First-principles data

We ran optB88-vdW//rev-vdW-DF2 on the (201) surface of PdAl [P213] (outer planes as cut: Pd/Pd/Al/Al at depths of 0.0/0.2/0.4/0.7 Å) (remark: not checked against measurements) and found that its E_vac − EF is 4.33 eV.

We ran LDA on monoclinic (P21/c) HfO2 with Si on 3.12% of the cation sites and uncompensated vacancies on 3.12% of the O sites (stress-free, one quasi-random Hf31SiO62 cell) (remark: not checked against measurements) and found that its εr^S (static, mean) is 18.2, its mean optical dielectric constant is 5.35, its smallest principal component of the clamped static dielectric tensor is 14.5, its intermediate principal low-frequency dielectric constant at constant strain, ionic plus electronic is 18.1 and its highest principal static k value at fixed strain is 22.0.

We ran optB88-vdW//rev-vdW-DF2 on the surface reaction CHOH(ads) → HCO(ads) + H(ads) on C49-TiSi2(021) with Si termination (lattice parameters a < c < b) (remark: not checked against measurements) and found that its reaction energy with each species adsorbed separately is -0.67 eV.

When the reaction Ru(tmm)(CO)3 → Ru(tmm)(CO)2* + CO (Ru(tmm)(CO)3 = tricarbonyl(trimethylenemethane)ruthenium) at a full inhibitor layer of (dimethylamino)trimethylsilane (bound by SiMe3(NMe2) + H* → SiC3H9* + C2H7N; 3.4 per nm²) on amorphous InGaZnO4 with 6.9×10¹⁴ OH/cm² (surface cell area 1.16 nm², p = 10 Pa) is calculated with transition-state theory on optB88-vdW//r²SCAN+rVV10 (remark: not checked against measurements; a structure isn't fully relaxed; from a constrained structure, not a true saddle; one patch of a glass that a learned potential made; the final products' energy is unknown; the slab has a lower form; with estimated vibrations), the log₁₀ of the net reaction rate per surface site (s⁻¹) at 150 °C, side reactions ignored is -40.6, the log₁₀ of the net reaction rate per surface site (s⁻¹) at 250 °C, side reactions ignored is -33.0 and the log₁₀ of the net reaction rate per surface site (s⁻¹) at 350 °C, side reactions ignored is -27.8.

We ran r²SCAN+rVV10 on rhodium atom replacing tungsten in a free-standing 2H-WS2 monolayer (remark: such values missed their lab check) and found that its (0/-) level relative to the valence band maximum is 1.43 eV, its (0/-) level's depth below the conduction band minimum is 0.54 eV, its (0/-1) transition level referenced to vacuum is -4.52 eV, its (-/2-) level relative to the valence band maximum is 2.57 eV, its (-/2-) level's depth below the conduction band minimum is -0.60 eV and its (-1/-2) transition level referenced to vacuum is -3.38 eV.

We ran ωB97M-V//r²SCAN+rVV10 on CO on the hydroxylated (-111) facet of monoclinic-phase HfO2 bearing both terminal (2.3 nm⁻²) and bridging (2.3 nm⁻²) OH (molecular adsorption, coverage 0.76 nm⁻²) (remark: not checked against measurements) and found that its E_slab+ads − E_slab − E_ads,free is -0.58 eV.

We ran LDA on wurtzite Al0.75Sc0.25N alloyed with La at 16.7% of the cation sites ((0001) layer biaxially strained by +2%, one Al28Sc12La8N48 quasirandom cell, no configurational averaging) (remark: not checked against measurements) and found that its unit-cell dimension a is 3.407 Å and its cell parameter c is 5.005 Å.

When a Zn atom (neighbours O at 1.94, 1.94 and 1.97 Å; nearest metal Ga at 2.62 Å; 5.56 Å from the defect) at an O vacancy holding one H (charge 0; as H on metal; the missing O was bonded to 2 Ga and 2 Zn; nearest metals Zn at 1.8 Å, Zn at 2.2 Å, Ga at 2.7 Å, Ga at 3.1 Å and Ga at 3.4 Å) in amorphous In-Ga-Zn oxide (In:Ga:Zn = 1:3:6) is calculated with LAK on r²SCAN geometries (remark: not checked against measurements; a learned potential made the glass; the isotropic part lacks core polarization; this form is never the stable one in HSE06), the a_iso(⁶⁷Zn) is 114 MHz, the principal value of A(⁶⁷Zn) with the smallest magnitude is 102 MHz, the principal ⁶⁷Zn HFCC (middle in magnitude) is 111 MHz and the principal ⁶⁷Zn hyperfine coupling constant of largest magnitude is 129 MHz.

We ran a collision-limit estimate on ωB97M(2)//PBE0-D3(BJ) on the gas-phase reaction Ni(CO)3(N2) → Ni(CO)2(N2) + CO (remark: not checked against measurements) and found that its log10 of an upper bound on the high-pressure rate constant in s⁻¹ at 200 °C is 1.8, its log10 of an upper bound on the high-pressure rate constant in s⁻¹ at 300 °C is 4.7 and its log10 of an upper bound on the high-pressure rate constant in s⁻¹ at 400 °C is 6.6.

When a two-atom system of uncharged Ar and Pd in free space (lowest-lying state found, unrestricted orbitals) is calculated with scalar-relativistic r²SCAN, the net unpaired electron count at an internuclear distance of 1.2 Å is 0.00, the net unpaired electron count at an internuclear distance of 1.3 Å is 0.00, the net unpaired electron count at an internuclear distance of 1.4 Å is 0.00, the net unpaired electron count at an internuclear distance of 1.5 Å is 0.00, the net unpaired electron count at an internuclear distance of 1.6 Å is 0.00 and the net unpaired electron count at an internuclear distance of 1.8 Å is 0.00.

We ran ωB97X-D3(BJ) on gaseous Pt(CO)2(PF3)⁻ (doublet, anion of: dicarbonyl(trifluorophosphine)platinum) and found that its Pt(center)–C(ligand) distance is 1.910 Å, its Pt–P interatomic distance is 2.158 Å, its carbon–platinum–carbon angle is 126 deg and its C–Pt–P interatomic angle is 117 deg.

When an interstitial C atom in cadmoselite (cadmium(II) selenide) (at the chemical-potential limit giving the lowest formation energy, Δμ(C) = 0 eV (elemental reference)) is calculated with r²SCAN+rVV10 with HSE06 band edges (remark: a lower state may be missing; not checked against measurements), the defect formation energy at mid-gap is 5.08 eV.

We ran LAK on YVB4 [Pbam, #55] (r2SCAN-relaxed structure, c < a < b) and found that its ρ₀λ product along a (constant mean free path approximation) is 70.1 ×10⁻¹⁶ Ω m², its product of bulk resistivity and electron mean free path for current along b, with constant mean free path is 40.1 ×10⁻¹⁶ Ω m², its c-axis ρ₀λ figure of merit in the constant-mean-free-path approximation is 31.0 ×10⁻¹⁶ Ω m² and its ratio λ/⟨σ⟩ of mean free path to direction-averaged conductivity (constant λ) is 42.0 ×10⁻¹⁶ Ω m².

When the reaction O-[C3H9Si]* + MoOF4 → O-MoOF3* + [C3H9Si]F at a full inhibitor layer of (dimethylamino)trimethylsilane (bound by SiMe3(NMe2) + H* → SiC3H9* + C2H7N; 2.8 per nm²) on amorphous SiO2 with 4.1×10¹⁴ OH/cm² (lateral cell area: 1.45 nm²) is calculated with optB88-vdW//r²SCAN+rVV10 (remark: not checked against measurements; one patch of a glass that a learned potential made; the separated products may be too high; the slab has a lower form), the overall reaction energy, separated reactants to separated products is 0.18 eV.

We ran HSE06 on an interstitial Fe atom in c-indium sesquioxide (defect charge +3, spin magnetic moment 5 μB) and found that its d(Fe–O) for the 3 closest O atoms is 1.97 Å, its radial force constant kr between Fe and each of its 3 nearest O neighbours is 4.2 eV/Å², its distance from Fe to each of its 4th through 6th closest O neighbors is 2.24 Å, its k_stretch(Fe–O) for the 4th–6th nearest O is -1.8 eV/Å², its minimum iron–indium separation r_min is 2.66 Å and its Fe–In stretching force constant for the nearest In atom is 7.0 eV/Å².

When the gas-phase dissociative ionization e⁻ + Hdmae → (CH3)2NCH2CH2 + OH⁺ + 2 e⁻ (parent molecule: 2-dimethylaminoethanol) is calculated with r²SCAN-D4//ωB97X-D3(BJ), the thermodynamic threshold (T = 0 K) is 16.77 eV.

We ran transition-state theory on optB88-vdW//r²SCAN+rVV10 (no better than guessing on published processes) on the initial uptake of bis(acetylacetonato)dicarbonylruthenium after the inhibitor (dimethylamino)trimethylsilane (100 Pa; a layer with a one-molecule gap in each cell wherever it stays, which leaves SiOCH with none) on clean Ru(0001) vs. SiOCH modelled as methylated a-SiO2 with 2.8 Si-CH3/nm² and 1.4 OH/nm² (precursor pressure at the surface 10 Pa) (remark: r2SCAN+rVV10 missed its lab check on sticking probabilities; first steps on ideal surfaces, not a film's selectivity; one patch of a glass that a learned potential made; the limits are for a further step that takes 1 s or no time; the slab may have a lower form; this approach missed its lab check on selectivity; uptake on Ru(0001) may be too high) and found that its lower limit of log10 of the uptake-rate ratio Ru(0001)/SiOCH at 150 °C is 6.4 and its upper limit of the common logarithm of the uptake rate on Ru(0001) divided by that on SiOCH, 150 °C is 9.2.

When the Si(OCH2CH3)4 + H2O reaction yielding CH3CH2OH + Si(OH)(OCH2CH3)3 in water (undissociated solutes at 1 mol L⁻¹ in pure water, no explicit solvent molecules) is calculated with LC-ωPBE-D3(BJ)/SMD//B3LYP-D4 (remark: checked against only a few measurements), the Gibbs free energy of reaction at 25 °C is -14.1 kJ/mol.

When [Ru(C3H4N2)(H2O)5]³⁺(aq) (octahedral, doublet, ligand bound by 1 ring N, protonated at ring N; ligand, in any protonation state: imidazole) is calculated with ωB97M-V/SMD//B3LYP-D4 with no outer waters, the Ru partial atomic charge (IAO) is 1.40 e, the intrinsic atomic orbital charge on the imidazole ligand is 0.41 e, the mean IAO charge of the aqua ligands is 0.24 e, the IAO partial charge of the most positively charged hydrogen atom is 0.457 e and the Nα − Nβ on Ru is 0.92.

When interstitial Mo inside the layer in free-standing monolayer 2H-WSe2 is calculated with dielectric-dependent range-separated hybrid r²SCAN (remark: such values missed their lab check), the (2+/+) level relative to the valence band maximum is 0.11 eV, the (2+/+) level's depth below the conduction band minimum is 2.46 eV and the (+2/+1) transition level referenced to vacuum is -5.65 eV.

We ran scalar-relativistic CCSD(T) on a two-atom system of uncharged Mn and Rh in free space (lowest potential curve found, separated-atom asymptote set to zero) (remark: not checked against measurements) and found that its pair potential V(r) at r = 1.3 Å is 22.34 eV, its pair potential V(r) at r = 1.4 Å is 13.03 eV, its pair potential V(r) at r = 1.6 Å is 3.699 eV, its pair potential V(r) at r = 1.8 Å is 0.099 eV and its pair potential V(r) at r = 2 Å is -0.993 eV.

When an In atom (bonded to 6 O; 3.91 Å from the defect) at interstitial H (charge +1; as a hydroxyl; nearest metals In at 2.7 Å, In at 2.8 Å, In at 2.8 Å, Ga at 3.0 Å and In at 3.2 Å) in amorphous In-Ga mixed oxide with a molar In-to-Ga ratio of 3:1 is calculated with LAK on r²SCAN geometries (remark: such values missed their lab check, which had only other elements; a learned potential made the glass; includes a lasting rearrangement of the glass), the nuclear quadrupole interaction constant C_Q(¹¹⁵In) is -228 MHz.

We ran binary-encounter-Bethe (BEB) theory on Hartree-Fock orbitals with an ωB97M-V threshold on gaseous BCl(PH3) (name: chloro(phosphine)boron) (remark: not checked against measurements; a ground state's spin is unsure) and found that its total electron impact ionisation cross-section at 70 eV is 10.1 Å², its total electron impact ionisation cross-section at 100 eV is 9.44 Å², its total electron impact ionisation cross-section at 200 eV is 7.09 Å², its total electron impact ionisation cross-section at 500 eV is 3.98 Å² and its total electron impact ionisation cross-section at 1000 eV is 2.37 Å².

We ran transition-state theory on r²SCAN+rVV10 on the reaction [C6H5S]* + HfCl4 → Cl* + [C6H5S]HfCl3 at a full inhibitor layer of benzenethiol (bound by PhSH + NH2* → C6H5S* + NH3; 3.4 per nm²) on a-Si3N4 with an areal density of 4.3 per nm² for NH2 and 4.3 per nm² for NH (surface cell area 1.16 nm², p = 10 Pa) (remark: not checked against measurements; its edge-sharing tetrahedra may be unusually reactive; one patch of a glass that a learned potential made; the slab has a lower form; with estimated vibrations) and found that its log₁₀ of the net reaction rate per surface site (s⁻¹) at 150 °C, side reactions ignored is -21.4, its log₁₀ of the net reaction rate per surface site (s⁻¹) at 250 °C, side reactions ignored is -17.7 and its log₁₀ of the net reaction rate per surface site (s⁻¹) at 350 °C, side reactions ignored is -15.1.